[DFT (PBEsol)] AlBSb2 in No. 160, neutral B antisite on the Al site, 28-atom cell: DOS within ~0.4 eV of EF = 0.075 states/eV per atom